Within PET-MAD-S 1.6 (machine-learned potential), the (100) surface of Y2Pt2In (space group P4/mbm) (11.5 Å film) is found to have a surface energy of 1.38 J/m2.
Within DFT (PBEsol), triclinic InGa3PSb3 (space group P1, triclinic) is found to have a density of states within about 0.4 eV of the Fermi level of 0.080 states/eV per atom.
Neutral O in an interstitial position in tetragonal Ti2InGa (space group P4/mmm, tetragonal) (32-atom supercell) was studied in DFT (r2SCAN), where its largest shift of a host atom equals 0.309 Å.
Within PET-OMat-S (machine-learned potential), orthorhombic Ir4NiPd4 (space group Imm2, orthorhombic) is found to have a shear modulus (Hill average) of 99.70 GPa, a Young's modulus (Hill average) of 262.9 GPa, a highest zone-centre vibration of the computed cell of 212.2 cm⁻¹, an energy of mixing from Ir4Ni5 and Ir4Pd5 in the I4/mmm structure of 10.88 meV/atom, a Poisson's ratio (Hill average) of 0.319 and a longitudinal speed of sound in a polycrystal of 4.832 km/s.
Within DFT (r2SCAN), rhombohedral CsYbS2 (space group R-3m, rhombohedral) is found to have a volume of 28.0 Å³/atom.
TlCl2Br (space group Cm) was studied in HISS+SOC, where its mean electron effective mass equals 0.55 m_e.
Within hybrid DFT (HSE06), the (001) monoclinic Fe3Pt4Ni2 surface (space group C2/m, monoclinic) (7.6 Å thick layer) is found to have a density of states within about 0.2 eV of the Fermi level of 0.287 states/eV per atom, a spin polarisation near the Fermi level of -19.06 % and a largest spin moment on one atom of 3.667 μB.
Within r2SCAN+D3(BJ)+SOC, a neutral Te vacancy (site 3 of 8) in HfZr2PtTe8 (space group P3m1) (36-atom cell) is found to have a density of states within about 0.4 eV of the Fermi level of 0.386 states/eV per atom.
Within r2SCAN+D3(BJ)+SOC, monoclinic PtSe4 (space group P2_1/c, monoclinic) is found to have a density of states within about 0.2 eV of the Fermi level of 0.254 states/eV per atom.
A neutral In vacancy defect (site 4 of 8) in monoclinic Au5In8Sb2 (space group Cm, monoclinic) (45-atom supercell) was studied in DFT (r2SCAN) (remark: doubtful: the result may have an error that comes from the set-up or the analysis), where its mean outward shift of the defect site's first shell of neighbours equals -0.057 Å.
Within SCAN, a substitutional Si impurity at the As site (next to 1 Ga and 3 In) in rhombohedral In2Ga2BAs5 (space group R3m, rhombohedral) (20% Si doping) is found to have a density of states within about 0.4 eV of the Fermi level of 0.151 states/eV per atom.
Within DFT (r2SCAN), the (010) monoclinic Cd3SSeTe surface (space group Cc, monoclinic) (11.3 Å thick layer) is found to have an electron affinity of 4.21 eV.